| formula | case | theory | remark | charge state with the lowest formation energy at every Fermi level in the In$_{0.5}$Ga$_{0.5}$As gap [e] |
|---|---|---|---|---|
| As vacancy in the interface region of Al$_2$O$_3$ on As-terminated In$_{0.5}$Ga$_{0.5}$As(001) | d = 9.7 Å from interface 1 on the In$_{0.5}$Ga$_{0.5}$As side, upper In$_{0.5}$Ga$_{0.5}$As (001) face with As termination contacting Al$_2$O$_3$, 2×Ga + 2×In coordination | HSE06 | one site in one model; shallow levels aren't counted | 1 |